Simulation summary

Crystal, Space group, Case, Method, Remark, Formation energy E_f [eV]
Na2H4AlO4Cl, "P4/nmm, tetragonal", "neutral V(Al), 48-site supercell, all Δμ = 0 relative to the elemental phases", DFT-LDA, doubtful: it includes the strain energy of another functional's geometry, 9.04
Ge9Si7, "Cm, monoclinic", "neutral V(Ge) (site 4 of 9), Si-rich limit, 48-atom supercell", GGA-PBEsol, -, 2.90
Mg8In, I4/mmm, "neutral B interstitial, 27-atom cell, Mg-rich", PET-OMat-S (machine-learned potential), -, 1.16
NbTi3ZrN5, "R3m, rhombohedral", "neutral V(N) (site 2 of 5), 40-site supercell, all Δμ = 0 relative to the elemental phases", GGA-PBEsol, -, 2.93
ZnRh2Ba, "R3m, rhombohedral", "neutral H(i), 32-site supercell, all Δμ = 0 relative to the elemental phases", HSE, doubtful: it includes the strain energy of another functional's geometry, -0.62
Ga2TeS, Cm, "neutral Ga vacancy (site 1 of 6), 36-atom cell, from the pure elements", r2SCAN+D3(BJ), -, 2.63
Al2Ga5P7, "R3m, rhombohedral", "neutral V(Ga) (site 5 of 5), 42-site supercell, all Δμ = 0 relative to the elemental phases", DFT-LDA, doubtful: it includes the strain energy of another functional's geometry, 4.46
AuMgBa, "P-6m2, hexagonal", "neutral C(i), 24-site supercell, all Δμ = 0 relative to the elemental phases", DFT-LDA, doubtful: it includes the strain energy of another functional's geometry, 2.06
Al4Pd2RuLa, "R-3m, rhombohedral", "neutral Al(i), 32-site supercell, all Δμ = 0 relative to the elemental phases", MS0, doubtful: it includes the strain energy of another functional's geometry, 0.82
ZnAu3Ba4, "Pmm2, orthorhombic", "neutral V(Zn), 32-site supercell, all Δμ = 0 relative to the elemental phases", r²SCAN, -, 0.36
ZnCu2Zr, "Fm-3m, cubic", "neutral V(Zr), 32-site supercell, all Δμ = 0 relative to the elemental phases", PET-OMat-S (machine-learned potential), -, 1.77
In2Ga2PAs3, Pm, "neutral In vacancy (site 3 of 4), 32-atom cell, from the pure elements", PET-OMat-S (machine-learned potential), -, 2.93
AlCu9NiRu, "P3m1, trigonal", "neutral V(Cu) (next to 3 Al, 10 Cu and 1 Ru), 36-site supercell, all Δμ = 0 relative to the elemental phases", SG4, doubtful: it includes the strain energy of another functional's geometry, 0.92
Au4Ti3, "I4/mmm, tetragonal", "neutral V(Au) (14-fold site), Au-rich limit, 35-atom supercell", GGA-PBEsol, -, 2.05
CuAl2Se4, P-42m, "neutral Se vacancy, 28-atom cell, from the pure elements", r2SCAN+SOC, doubtful: it includes the strain energy of another functional's geometry, 1.79
Hf8C4N3, "C2/m, monoclinic", "neutral V(Hf) (next to 2 C and 3 N), 30-site supercell, all Δμ = 0 relative to the elemental phases", MACE-MPA-0 (machine-learned potential), -, 4.23
AlNi3Ca2Si4, "P-4m2, tetragonal", "neutral V(Ni) (5-fold site), 30-site supercell, all Δμ = 0 relative to the elemental phases", r2SCAN+rVV10, doubtful: it includes the strain energy of another functional's geometry, 1.90
In2MgSe4, "P-42m, tetragonal", "neutral V(In), 28-site supercell, all Δμ = 0 relative to the elemental phases", PET-OMat-S (machine-learned potential), -, 3.16
Ni3Co4, "P6_3/m, hexagonal", "neutral V(Ni), Ni-rich limit, 28-atom supercell", SOGGA, doubtful: it includes the strain energy of another functional's geometry, 2.14
Ba2SiS4, "Ama2, orthorhombic", "neutral V(Ba) (6-fold site), 28-site supercell, all Δμ = 0 relative to the elemental phases", WC, doubtful: it includes the strain energy of another functional's geometry, 7.43
Ag2ZnCl4, I-4, "neutral Cl vacancy, 35-atom cell, from the pure elements", PET-OMat-S+D3(BJ) (machine-learned potential), -, 2.94
Zr2PdSi2, Immm, "neutral Pd vacancy, 35-atom cell, from the pure elements", DFT-LDA, doubtful: it includes the strain energy of another functional's geometry, 2.91
Ti3WMo2B4, Amm2, "neutral Mo-on-Ti antisite (12-fold site), 30-atom cell, from the pure elements", GGA-PBEsol, -, 0.55
In4AgNi, "P4/mmm, tetragonal", "neutral V(In), 24-site supercell, all Δμ = 0 relative to the elemental phases", DFT-LDA, doubtful: it includes the strain energy of another functional's geometry, 1.67
Rb2MgCdF6, Fm-3m, "neutral F interstitial, 30-atom cell, from the pure elements", r2SCAN+D4, doubtful: it includes the strain energy of another functional's geometry, 0.95
Ni8PdPtFe2, "P4/mmm, tetragonal", "neutral V(Pd), 48-site supercell, all Δμ = 0 relative to the elemental phases", GGA-PBEsol, -, 1.30
InRuZr6, "R-3, rhombohedral", "neutral V(Ru), 32-site supercell, all Δμ = 0 relative to the elemental phases", HSE, doubtful: it includes the strain energy of another functional's geometry, 3.04
Tl3NaBr4, "Cmmm, orthorhombic", "neutral V(Na), 32-site supercell, all Δμ = 0 relative to the elemental phases", MS1, doubtful: it includes the strain energy of another functional's geometry, 3.33
Be2BaN2, "I4/mcm, tetragonal", "neutral Be(i), 30-site supercell, all Δμ = 0 relative to the elemental phases", HSE, doubtful: it includes the strain energy of another functional's geometry, 2.86
Co2Fe, "R3m, rhombohedral", "neutral V(Co) (6-fold site), Fe-rich limit, 24-atom supercell", GGA-PBEsol, -, 0.80
AlGa2P2As, "P1, triclinic", "neutral V(Ga) (site 3 of 4), 24-site supercell, all Δμ = 0 relative to the elemental phases", r²SCAN, doubtful, 4.32
Bi3Ba6O2, "I4/mmm, tetragonal", "neutral V(O), 33-site supercell, all Δμ = 0 relative to the elemental phases", r²SCAN, -, 3.90